DFT results

crystal	case	theory	remark	result
amorphous SiO2 with 4.1 OH per nm²	reaction [C4H10O2Si]H* + Hf(NMe2)4 → [C4H10O2Si]Hf(NMe2)3* + HNMe2 (Hf(NMe2)4 = tetrakis(dimethylamido)hafnium) at a full inhibitor layer of butyltrihydroxysilane (bound by Si(nBu)(OH)3 + H* → SiC4H11O2* + H2O; 2.8 per nm²), 1.45 nm² cell, gas at 10 Pa	transition-state theory on rev-vdW-DF2//r²SCAN+rVV10	not checked against measurements; an upper limit; one patch of a glass that a learned potential made; the slab has a lower form; with estimated vibrations	Arrhenius activation energy of desorption of the gaseous product (250 °C) 0.44 eV; log10 of the rate constant of desorption of the gaseous product in s⁻¹ (250 °C) 12.5; log10 of the reaction probability per collision (250 °C) 0.0
amorphous Al2O3 with 7.2 OH/nm²	reaction Ru(tmm)(CO)3 → Ru(tmm)(CO)2* + CO (Ru(tmm)(CO)3 = tricarbonyl(trimethylenemethane)ruthenium), 1.11 nm² supercell, gas pressure 10 Pa	transition-state theory on rev-vdW-DF2//r²SCAN+rVV10	not checked against measurements; one patch of a glass that a learned potential made; the slab has a lower form	Arrhenius activation energy of desorption of the gaseous product (250 °C) 0.20 eV; log10 of the rate constant of desorption of the gaseous product in s⁻¹ (250 °C) 12.6
β-Si3N4(0001) surface with OH and NH densities of 6.0 and 6.0 nm⁻², respectively	reaction O-H* + Hf(MeCp)2Me2 → O-Hf(MeCp)2Me* + CH4 (Hf(MeCp)2Me2 = dimethylbis(methylcyclopentadienyl)hafnium), 1.50 nm² supercell, gas pressure 10 Pa	transition-state theory on HSE06-D3(BJ)//r²SCAN+rVV10	not checked against measurements; the slab has a lower form	Arrhenius activation energy of desorption of the gaseous product (250 °C) 0.06 eV; log10 of the rate constant of desorption of the gaseous product in s⁻¹ (250 °C) 12.2
amorphous HfO2 with 6.7 OH/nm²	reaction O-H* + Hf(NMe2)4 → O-Hf(NMe2)3* + HNMe2 (Hf(NMe2)4 = tetrakis(dimethylamido)hafnium) at a full inhibitor layer of pyrrole (bound by pyrrole + OH* → C4H4N* + H2O; 3.3 per nm²), less one molecule per cell,, 1.19 nm² supercell, gas pressure 10 Pa	transition-state theory on rev-vdW-DF2//r²SCAN+rVV10	not checked against measurements; one patch of a glass that a learned potential made; with estimated vibrations	Arrhenius activation energy of desorption of the gaseous product (250 °C) 1.03 eV; log10 of the rate constant of desorption of the gaseous product in s⁻¹ (250 °C) 9.3